formula & symmetry & case & method & magnetic moment [μB/atom] \\
\hline
Co$_2$Cu$_2$AlIn & P3m1 & (1,1) superlattice & DFT-PBE & 0.44 \\
Fe$_4$PdPtNi$_2$ & P4/mmm & (2,2) superlattice & WC & 1.59 \\